DFT results

Formula, Space group, Case, Theory, Remark, Result
FeSc2TaS6, Cmc21, -, r²SCAN+rVV10, -, net magnetic moment μ 0.00 μB per atom
Nb₃NiSi₂, #26, -, DFT-r2SCAN, -, formation energy per atom -0.59 eV per atom
Y₂Tc₂O₇, #227, -, DFT-HSE06, -, theoretical minimum direct band gap 2.92 eV; theoretical band gap in the presence of spin-orbit coupling 2.84 eV
Sc₂V₂O₇, #227, -, DFT-HSE06, -, theoretical minimum direct band gap 2.68 eV
Y5AsP3, Cmcm, -, DFT-HSE06, -, highest magnetic moment on any atom 0.06 μ_B; μ0M 0.00 T
CsGaTe₂, #15, -, r²SCANh, -, formation energy per atom -0.92 eV per atom
CuCdSi₃As₅, #194, -, r²SCAN+rVV10, -, ρ_calc 5.11 g/cm³; energy relative to competing phases 269 meV atom⁻¹; cohesive energy per atom 3.39 eV per atom; N(EF) 0.09 per eV per atom
Ba₂SmMgN₃, #4, -, r²SCAN+rVV10, -, formation energy per atom -1.00 eV per atom
Sc₂SiTe₅, #1, -, r²SCAN+rVV10, -, ρ_calc 5.07 g/cm³; energy relative to competing phases 30 meV atom⁻¹; cohesive energy per atom 4.14 eV per atom; N(EF) 0.07 per eV per atom
Ti₉SnSi₂C₆, #160, -, DFT-r2SCAN, -, formation energy per atom -0.91 eV per atom
MnFe₆Ga, #187, -, DFT-r2SCAN, -, formation energy per atom 0.04 eV per atom
ZnGeC, #2, -, DFT-r2SCAN, -, net magnetic moment μ 0.00 μB per atom
ScW₂CoB₃, #63, (131) face, DFT-r2SCAN, -, surface formation energy 2.98 J/m2
BaFeTe₃, #41, -, DFT-r2SCAN, -, highest magnetic moment on any atom 3.24 μ_B; μ0M 0.00 T; energy advantage of parallel spin alignment over the best alternative arrangement -69 meV per magnetic atom
CdNi₂O₄, #141, -, r²SCAN+U, -, altermagnetic (AM) stabilisation energy ΔE = min(E_non-AM) − min(EAM) -2.0 meV per magnetic atom
Cu₃VS₃, #12, -, r²SCAN+rVV10, -, ρ_calc 5.04 g/cm³; cohesive energy per atom 4.32 eV per atom; N(EF) 0.304 per eV per atom
AgSbTe, #14, -, r²SCAN with spin-orbit coupling, -, r2SCAN+SOC band gap 0.00 eV
Cu3NiO5, P-1, -, r²SCAN+U, -, formation energy per atom -0.81 eV per atom
CaAlC₂, #1, -, r²SCAN+rVV10, -, ρ_calc 2.88 g/cm³; energy relative to competing phases 63 meV atom⁻¹; cohesive energy per atom 5.61 eV per atom
La₄MgTi₃O₁₂, #2, -, r²SCAN+U, not an altermagnet, current spin polarization P (maximized over direction) 0.00 %; maximal altermagnetic spin-splitting energy 0.00 eV; average altermagnetic spin splitting 0.000 eV
Ba₂Sr₂Mn₂TaSbO₁₁F, #80, (001) face, DFT-r2SCAN, may be polar, surface formation energy 1.14 J/m2
ZnTiN₂, #8, -, DFT-r2SCAN, -, atomic volume 10.6 Å3/atom
RbAg(NO₃)F, #34, -, DFT-r2SCAN, -, B0 27 GPa
Ru₃GaGe₂, #123, -, "r²SCAN+DMFT at 600 K with a fixed double counting, paramagnetic", -, paramagnetic DMFT band gap 0.0 eV; DFT+DMFT mass enhancement factor 1.11; DMFT electronic specific heat coefficient per formula unit 4.3 mJ/(mol K²); largest equal-time local moment along one axis in DMFT 1.45 μ_B; maximum single-axis long-lived local moment of the paramagnetic phase from DMFT 0.05 μ_B
InAlSe2S, P61, -, DFT-r2SCAN, -, atomic volume 25.8 Å3/atom
BaNiTe₃, #63, -, DFT-r2SCAN, -, atomic volume 28.7 Å3/atom
SrZnGa₂S₅, #33, -, DFT-r2SCAN, -, net magnetic moment μ 0.00 μB per atom
SrGePN₃, #40, -, DFT-r2SCAN, -, theoretical minimum direct band gap 2.51 eV
WMo₂O₇, #2, compare: mixture, BEEF-vdW against the same mixture relaxed again, -, BEEF-vdW energy relative to the mixture of competing phases 30 meV atom⁻¹
GaNb₃N₆, #1, -, DFT-r2SCAN, -, formation energy per atom -0.93 eV per atom
Fe3Rh4In, Im-3m, -, "r²SCAN, under hydrostatic pressure", -, B (hydrostatic compression) 204 GPa
BaClF5, P21/m, -, DFT-HSE06, -, theoretical minimum direct band gap 5.54 eV